{"compound": "elementary step *BO → *B + *O on Ru(0001)", "method": "harmonic transition-state theory on r2SCAN+rVV10//rev-vdW-DF2", "remark": "the same calculation in rev-vdW-DF2 missed its lab check on barriers", "log10 of the forward rate constant in s⁻¹ (200 °C)": -8.8, "log10 of the forward rate constant in s⁻¹ (300 °C)": -5.1, "log10 of the forward rate constant in s⁻¹ (400 °C)": -2.6, "log10 of the backward rate constant in s⁻¹ (300 °C, per site at unit coverages)": -2.0}
{"compound": "reaction Mo(EtCp)2* + O* → Mo(cyclo[C(CH2CH2)CHCHCHCH])(EtCp)* + OH* on Mo(110)", "method": "harmonic transition-state theory on rev-vdW-DF2", "remark": "this method missed its lab check on barriers", "log10 of the forward rate constant in s⁻¹ (200 °C, per site at unit coverages)": -2.8, "log10 of the forward rate constant in s⁻¹ (300 °C, per site at unit coverages)": -0.2, "log10 of the forward rate constant in s⁻¹ (400 °C, per site at unit coverages)": 1.7, "log10 of the backward rate constant in s⁻¹ (300 °C, per site at unit coverages)": 5.9}